MgSiN2 in P3m1 was studied in PBE, where its V/N equals 11.1 Å^3/atom.
wurtzite GaSb in P63mc was studied in PET-OMAD-S (machine-learned potential), where its V/N equals 28.5 Å^3/atom.
PtCoOSe in R3m ((0001) plane strained biaxially by +1.6%) was studied in PBEsol (remark: doubtful), where its electronic density of states near the Fermi level (within about 0.2 eV) equals 0.407 states/eV per atom.
Within PBE+U, Gd4FeGa6Ge6 in Im-3m is found to have a net spin moment of 0.00 μ_B/atom.
InGaAlSb3 in Imm2 was studied in PBEsol, where its E_f equals -0.09 eV per atom.
Within LAK, A15 Nb3Pt in Pm-3n is found to have an electronic density of states near the Fermi level (within about 0.2 eV) of 1.208 states/eV per atom.
PtAl in R-3m was studied in PBE, where its electronic density of states near the Fermi level (within about 0.2 eV) equals 0.263 states/eV per atom and its average band velocity magnitude at E_F equals 9.882 10⁵ m/s.
Mo3VSe4Te4 in Cm (+1% uniaxial strain along [100]) was studied in r2SCAN+rVV10, where its longest center-to-vertex distance in the Se coordination polyhedron equals 2.543 Å and its mean ε_trans equals -0.102 %.